We ran transition-state theory on RPBE with r2SCAN+rVV10's prefactor on a single Bi adatom at a close-packed step of Ir(100) (remark: the same calculation in r2SCAN+rVV10 missed its lab check on barriers) and found that its jump rate per path parallel to the step at its foot, 25 °C is 17000 s⁻¹, its jump rate per path parallel to the step at its foot, 100 °C is 710000 s⁻¹, its jump rate per path parallel to the step at its foot, 250 °C is 5.1e+07 s⁻¹ and its jump rate per path parallel to the step at its foot, 400 °C is 5.4e+08 s⁻¹.

We ran transition-state theory on PBEsol with r2SCAN+rVV10's prefactor on a single W adatom at a densely packed step edge of Pt(100) (remark: the same calculation in r2SCAN+rVV10 missed its lab check on barriers; the adatom is metastable, as it's lower once it enters or rearranges the surface; the prefactor is assumed, and may be tenfold off) and found that its jump rate per path parallel to the step at its foot, 25 °C is 1.8e-08 s⁻¹, its jump rate per path parallel to the step at its foot, 100 °C is 0.00022 s⁻¹, its jump rate per path parallel to the step at its foot, 250 °C is 9.5 s⁻¹ and its jump rate per path parallel to the step at its foot, 400 °C is 3600 s⁻¹.

We ran transition-state theory on r2SCAN+rVV10 on Al/Al(111), single adatom at an A-type step with alternating Al and Zn edge atoms (remark: this method missed its lab check on barriers; the adatom is metastable, as it's lower once it enters or rearranges the surface; the added element's arrangement is assumed) and found that its jump rate per path parallel to the step at its foot, 25 °C is 84000 s⁻¹, its jump rate per path parallel to the step at its foot, 100 °C is 3.2e+06 s⁻¹, its jump rate per path parallel to the step at its foot, 250 °C is 2e+08 s⁻¹ and its jump rate per path parallel to the step at its foot, 400 °C is 2e+09 s⁻¹.

We ran transition-state theory on PBEsol on a single Sn adatom at an A step (with a square microfacet) of Hf(0001) (remark: the same calculation in r2SCAN+rVV10 missed its lab check on barriers) and found that its jump rate per path parallel to the step at its foot, 25 °C is 5.8e+06 s⁻¹, its jump rate per path parallel to the step at its foot, 100 °C is 7.5e+07 s⁻¹, its jump rate per path parallel to the step at its foot, 250 °C is 1.4e+09 s⁻¹ and its jump rate per path parallel to the step at its foot, 400 °C is 6.9e+09 s⁻¹.

We ran transition-state theory on RPBE with r2SCAN+rVV10's prefactor on a single Hf adatom at a B step (with a triangular microfacet) of Ag(111) (remark: the same calculation in r2SCAN+rVV10 missed its lab check on barriers; the adatom is metastable, as it's lower once it enters or rearranges the surface) and found that its jump rate per path parallel to the step at its foot, 25 °C is 1.6e+10 s⁻¹ and its jump rate per path parallel to the step at its foot, 100 °C is 4.1e+10 s⁻¹.